Computed values

missing As atom near the Al2O3/GaAs(001) interface, As-terminated on the GaAs side, 3.6 Å into the GaAs from interface 1, the upper As-terminated (001) face of GaAs against Al2O3, at a site bonded to 4 Ga, Fermi level at the VBM of GaAs, against grey As by HSE06 (remark: one site in one model; not converged with the cell's size; not checked against measurements) => formation energy, charge state -1 3.66 eV
monoclinic ZrO2 (space group P21/c), Cl on O's site next to Sc on Zr's site, charge +1, spin 1/2, on the O site with 3 Zr at a mean 2.09 Å, about C1 symmetry, nucleus: Sc with 6 O at 2.01 to 2.30 Å and 1 Cl at 2.41 Å, part of the defect, 2.3 Å from the atom with the most spin by r²SCAN on HSE06 geometries (remark: this charge is never the stable one) => site spin magnetisation (Voronoi-cell integration) -0.007 electrons
WS2, recoiling S atom, 2H polytype, bonded to 3 W, 168-atom cell at 0 K, at r2SCAN+rVV10's lattice, kicked about 3° off [11-20], 47° from pointing at a bonded neighbour, on a line that passes 0.2 Å from the S atom 3.2 Å ahead, one trajectory after a recoil of 24.8 eV by HSE06 on r²SCAN geometries (remark: not checked against measurements) => trajectory's peak potential energy above that of the defect-free crystal 21.28 eV
bare Si(111), with adatoms and rest atoms (2×2), one impact of a neutral 25 eV Ar atom, incident at 0° to the surface normal, trajectory 1.28 Å and 1.35 Å from two Si atoms at 1.3 Å and 1.8 Å below the top respectively, 0 K slab, depth zero at the host's highest atom and increasing inward by r²SCAN molecular dynamics (remark: one trajectory, not a mean) => projectile d_NN (t = 1.2 fs) 3.78 Å, projectile d_NN (t = 7.1 fs) 3.17 Å, projectile d_NN (t = 13 fs) 2.60 Å, projectile d_NN (t = 19.2 fs) 2.09 Å, projectile d_NN (t = 25.9 fs) 1.76 Å, projectile d_NN (t = 27.4 fs) 1.75 Å
(111) BaF2 surface, top Ba atom (originally bonded to 7 F) carrying 1 CO, 1.48 nm² surface cell by r²SCAN+rVV10 => Ba Bader charge 1.71 e, total Bader charge of the ligands 0.00 e, distance the Ba atom is displaced outwards 0.01 Å, minimum Ba-surface bond length 2.64 Å, number of surface bonds retained by the Ba atom 7
Ni2Si (space group Pnma), Mg migration by the vacancy mechanism, on Ni's site, paired with a vacancy of Ni, axes b < a < c by r²SCAN => q_Bader(Mg) at the transition state 1.62 e, Mg magnetic moment at the saddle point 0 μB, relaxation volume at the saddle point 5.7 Å3, minimum Mg-Ni distance at the transition state 2.47 Å, minimum Mg-Si distance at the transition state 2.53 Å
W_int inside the layer in free-standing WSi2N4 monolayer by rev-vdW-DF2 => most stable charge state for E_F at midgap 0.00 e
SiH2Cl2(ads) → SiHCl2(ads) + H(ads) on Si-terminated IrSi(011), axes b < a < c, at an Ir precoverage of 19.1 nm⁻², surface cell area 1.57 nm² by rev-vdW-DF2 (remark: this method missed its lab check on clean surfaces' barriers; the surface itself rearranges; it may split as it lands; the saddle is mainly another motion than the bond's breaking) => forward activation barrier from the adsorbed reactant 0.10 eV
a-InGaZnO (In:Ga:Zn = 1:4:1), Ga atom (neighbours O at 1.79, 1.80, 1.89 and 1.91 Å; nearest metal In at 2.80 Å; 2.71 Å from the defect) at an O vacancy (charge +2; the missing O was bonded to 3 Ga; nearest metals Ga at 2.4 Å, Ga at 2.7 Å, Ga at 2.9 Å, Ga at 3.3 Å and Ga at 3.5 Å) by r²SCAN (remark: such values missed their lab check; a learned potential made the glass) => ⁷¹Ga QCC (C_Q) -23.6 MHz, EFG tensor asymmetry 0.42
bare CoSi2(111), ending in a Si-Co-Si trilayer, ordered monolayer of the amine C4H11N (R-NH2 → RNH2*, R = butyl), surface density 5.47 molecules per nm², 2 in each cell by optB88-vdW on rev-vdW-DF2 geometries (remark: not checked against measurements; noisy by about 0.05 eV) => surface work function prior to functionalisation 5.31 eV
the reaction CH3CHCH2* → CH3CHCH* + H* on Al/Cu-terminated η2-CuAl(001) (axes b < c < a) by harmonic transition-state theory on r²SCAN+rVV10//rev-vdW-DF2 (remark: the same calculation in rev-vdW-DF2 missed its lab check on barriers) => decadic logarithm of the forward rate coefficient in s⁻¹ at 200 °C 0.8, decadic logarithm of the forward rate coefficient in s⁻¹ at 300 °C 3.0, decadic logarithm of the forward rate coefficient in s⁻¹ at 400 °C 4.6, log10 of the reverse rate constant in s⁻¹ at 300 °C, per site at unit coverages 7.7, log10 of the reaction probability per incident gas molecule at 300 °C -3.9
α-cristobalite SiO2(101) with 4.9 Q³ silanols/nm², C atom (in C6H17HfN2S; bonded to 3 H and N; one of 2 alike) of the adsorbed product of the step O-Hf(NEtMe)3* + H2S → O-Hf(NEtMe)2(SH)* + HNEtMe (earlier: Hf(NEtMe)4 binds at O-H and loses NEtMe as HNEtMe), 0.61 nm⁻² coverage by r²SCAN on r²SCAN+rVV10 geometries (remark: the product may have lower forms) => ground-state q_Bader(C) 0.44 e, C Bader charge (core-hole state, incl. hole charge) -0.77 e, core-hole-induced increase in the adsorbate's Bader electron count (overestimates CT) 0.09, spread of the C 1s initial-state shifts across like atoms (highest minus lowest) 0.28 eV